1. clean Co(0001) surface, bis(2,4-dimethylpentadienyl)ruthenium adsorbed, cell footprint 1.47 nm²: optB88-vdW//r²SCAN+rVV10 (remark: not checked against measurements; a lower, reacted state exists) ΔE$_{ads}$ for the molecularly adsorbed state (negative = stable) -1.06 eV
2. amorphous HfO$_2$ with 6.7 OH/nm², (cyclopentadienyl)tris(dimethylamido)hafnium adsorbed on a full inhibitor layer of trimethoxy(phenyl)silane (bound by SiPh(OMe)3 + H* → SiC8H11O2* + CH4O; 2.5 per nm²), less one molecule per cell,, cell footprint 1.19 nm²: optB88-vdW//r²SCAN+rVV10 (remark: not checked against measurements; one patch of a glass that a learned potential made; the reference layer relaxed to a lower form) ΔE$_{ads}$ for the molecularly adsorbed state (negative = stable) -1.39 eV
3. bare Ru(0001), tricarbonyl(trimethylenemethane)ruthenium adsorbed on a full inhibitor layer of phenylphosphonic acid (bound by PhPO3H2 → PC6H6O3* + ½ H2; 1.9 per nm²), less one molecule per cell,, 1.57 nm² cell, gas at 10 Pa: transition-state theory on rev-vdW-DF2//r²SCAN+rVV10 (remark: not checked against measurements; with estimated vibrations) log10 θ$_{eq}$ of the intact molecule at 250 °C, neglecting reactions 0.0
4. Si(100)-(2×1), with one NH2 and one H on each dimer, and every NH2 on the same side of the row, reaction Si-H* + Ru(EtCp)2 → Si-Ru(EtCp)* + EtCpH (Ru(EtCp)2 = bis(ethylcyclopentadienyl)ruthenium) at a full inhibitor layer of butanethiol (bound by BuSH + NH2* → C4H9S* + NH3; 3.4 per nm²), less one molecule per cell,, 1.18 nm² cell, gas at 10 Pa: transition-state theory on rev-vdW-DF2//r²SCAN+rVV10 (remark: not checked against measurements; its electronic state is in doubt; the separated products may be too high; with estimated vibrations) Arrhenius desorption energy E$_{des}$ of the gaseous product, T = 250 °C 1.16 eV, log10 of the desorption rate constant of the gaseous product in s⁻¹ at 250 °C 9.8
5. bare TiN(100), reaction Ru(tmm)(CO)3 → Ru(tmm)(CO)2* + CO* (Ru(tmm)(CO)3 = tricarbonyl(trimethylenemethane)ruthenium) at a full inhibitor layer of benzaldehyde (bound by benzaldehyde → benzaldehyde*; 2.2 per nm²), less one molecule per cell,, 1.78 nm² cell: rev-vdW-DF2//r²SCAN+rVV10 (remark: not checked against measurements; a higher saddle may lie on the way; from a constrained structure, not a true saddle) ΔE‡ relative to the separated reactants 0.05 eV, E$_{TS}$ − E$_{IS}$, with the adsorbed state as initial state (IS) 0.80 eV, change in transition-state energy due to the inhibitor (inhibited − uninhibited, most favorable site on each) 0.34 eV
6. a-WO$_3$ surface (4.1 OH nm⁻²) representing the native oxide of tungsten, reaction Ru(tmm)(CO)3 → Ru(tmm)(CO)2* + CO (Ru(tmm)(CO)3 = tricarbonyl(trimethylenemethane)ruthenium) at a full inhibitor layer of 3-hexyne (bound by hexyne + H* → C6H11*; 2.7 per nm²), less one molecule per cell,, lateral cell area 1.46 nm², under 10 Pa of gas: transition-state theory on r²SCAN+rVV10 (remark: not checked against measurements; from a constrained structure, not a true saddle; one patch of a glass that a learned potential made; with estimated vibrations) log₁₀ of the net reaction rate per surface site (s⁻¹) at 150 °C, side reactions ignored -16.0, log₁₀ of the net reaction rate per surface site (s⁻¹) at 250 °C, side reactions ignored -13.1, log₁₀ of the net reaction rate per surface site (s⁻¹) at 350 °C, side reactions ignored -11.1
7. clean Cu(111) surface, bis(ethylcyclopentadienyl)ruthenium adsorbed on a full inhibitor layer of (dimethylamino)dimethyl(octyl)silane (bound by SiMe2(nOct)(NMe2) → SiC12H28N* + ½ H2; 1.3 per nm²), cell footprint 1.48 nm²: optB88-vdW//r²SCAN+rVV10 (remark: not checked against measurements) ΔE$_{ads}$ for the molecularly adsorbed state (negative = stable) -0.97 eV
8. clean Mo(110) surface, reaction C2H5S* → C2H5* + S* at a full inhibitor layer of diethyl disulfide (bound by Et2S2 → 2 C2H5S*; 2.6 per nm²), cell footprint 1.54 nm²: transition-state theory on r²SCAN+rVV10 (remark: this method missed its lab check on layers' densities and losses; with estimated vibrations) Arrhenius activation energy of the forward reaction at 250 °C 0.46 eV, forward log10 A (A in s⁻¹, 250 °C) 13.2, lg(k$_{forward}$/s⁻¹) at 250 °C 8.8, log10 of the site-normalized forward reaction rate in s⁻¹ at 250 °C, treating the reaction as irreversible 8.8
9. clean W(110) surface, reaction C5H15N2Si* → CH3* + C4H12N2Si* at a full inhibitor layer of tris(dimethylamino)(methyl)silane (bound by SiMe(NMe2)3 → SiC5H15N2* + C2H6N*; 1.3 per nm²), cell footprint 1.48 nm²: optB88-vdW//r²SCAN+rVV10 (remark: r2SCAN+rVV10 missed its lab check on layers' densities and losses; a higher saddle may lie on the way) energy barrier 1.16 eV
10. AlN(0001), with NH2 on three in four of the top Al atoms and NH3 on the rest, carrying the product of N-H* + Ru(dmpd)2 → N-Ru(dmpd)* + Hdmpd, reaction Ru(dmpd)* + H2 → RuH* + Hdmpd, lateral cell area 1.00 nm², under 10 Pa of gas: transition-state theory on optB88-vdW//r²SCAN+rVV10 (remark: not checked against measurements; a structure isn't fully relaxed; the polar slab has an unscreened field; the precursor's own reaction is doubtful; the product can fall back, so it assumes a further step that takes 1 s; the reference surface relaxed to a lower form; the saddle may be that of another motion) log₁₀ of the net reaction rate per surface site (s⁻¹) at 150 °C, side reactions ignored -16.8, log₁₀ of the net reaction rate per surface site (s⁻¹) at 250 °C, side reactions ignored -15.5, log₁₀ of the net reaction rate per surface site (s⁻¹) at 350 °C, side reactions ignored -14.5, log₁₀ of the net reaction rate per surface site (s⁻¹) at 450 °C, side reactions ignored -12.6
11. a-Ta$_2$O$_5$ (4.7 OH/nm²) bearing O-MoOF$_3$* from O-H* + MoOF$_4$ → O-MoOF$_3$* + HF, reaction MoOF3* + H2 → MoHOF2* + HF, cell footprint 1.27 nm²: ωB97M-V//r²SCAN+rVV10 (remark: not checked against measurements; an unconfirmed saddle; one patch of a glass that a learned potential made; the precursor's own reaction is doubtful; the slab has a lower form) E$_{TS}$ − E$_{IS}$, with the adsorbed state as initial state (IS) 1.38 eV, ΔE‡ relative to the separated reactants 1.30 eV
12. (0001) face of 4H-SiC with a single hydrogen atom on every outermost silicon, reaction Si-H* + MoCl5 → Si-MoCl4* + HCl, lateral cell area 0.98 nm², under 10 Pa of gas: transition-state theory on HSE06-D3(BJ)//r²SCAN+rVV10 (remark: r2SCAN+rVV10 missed its lab check on sticking probabilities; from a constrained structure, not a true saddle; on the hexagonally stacked one of this polytype's two terraces; with estimated vibrations) log10 of the first-order rate constant for reaction of the adsorbed species, in s⁻¹, at 250 °C -2.4